compound  symmetry  case  theory  lowest optical phonon at the zone centre (negative if imaginary) [cm⁻¹]
YSc4GaN6  No. 156  -  MACE-MPA-0 (machine-learned potential)  79.73
FeVSb2O8F2  No. 2  -  PET-OMat-S (machine-learned potential)  69.98
V2Fe3Al  No. 123  -  PET-OMat-S (machine-learned potential)  136.5
MgPb3Sn2Te6  P3m1  -  vdW-DF2  -40.63
Hg3ZnSe4  No. 38  -  PET-MAD-S 1.6 (machine-learned potential)  15.90
BaMg2GaO4F  No. 140  -  SevenNet-l3i5+D3(BJ) (machine-learned potential)  -135.2
NaGaSb  No. 12  -  PET-OMat-S (machine-learned potential)  53.28
Y2Zn2Cu  No. 12  -  r2SCAN  69.86
Bi3AlO  No. 221  -  r2SCAN  -88.44
Ba3ScCo2O9  No. 164  -  CHGNet 0.3.0 (machine-learned potential)  -321.7
C6H7IO3  No. 1  -  rVV10  69.71
Zr6RuS  No. 2  -  PBEsol  69.59
Ga4Al3N4As3  Imm2  -  PET-OMat-S (machine-learned potential)  44.44
PbMn2Cl6  P-31m  -  PBEsol  47.17
MoCr8  I4/mmm  -  PET-OMat-S (machine-learned potential)  157.9
CrC  No. 225  -1% (001) biaxial strain  MACE-MPA-0 (machine-learned potential)  145.2